DFT results

| Formula | Case | Theory | Remark | Result |
|---|---|---|---|---|
| Co(0001) with Ti in a quarter of its top layer | - | RPBE | the added element's arrangement is assumed | work function 4.41 eV |
| a 6-atom Ru cluster on Mo(110) | unreacted with the surface | r2SCAN+rVV10 | this method missed its lab check | energy of the heaped or upright form less the flat-lying form 1.74 eV |
| HCl on an unpassivated Ge(100) wafer surface, p(2×2) with buckled dimers | coverage 0.78 per nm², reacted: split into Cl (on Ge) and H (on Ge), 1 Cl-H bond opened | ωB97M-V//r2SCAN+rVV10 | the same calculation in r2SCAN+rVV10 missed its lab check; other products may be lower | reactive adsorption energy from the gas (negative if exothermic) -2.05 eV |
| borophosphosilicate glass with a 3:2:14 molar ratio of boron to phosphorus to silicon (model composition Si28B6P4O75) | reaction Si-O + H2O → Si-OH + H-O of one molecule with one Si-O bond, lowest among the bonds of this kind examined | PBE0-D3(BJ) on r2SCAN+rVV10 geometries | the same calculation in r2SCAN+rVV10 missed its lab check on reaction energies; the glass is a bond-switching model | reaction energy (from the free gas and the empty glass, negative if favourable) -0.68 eV |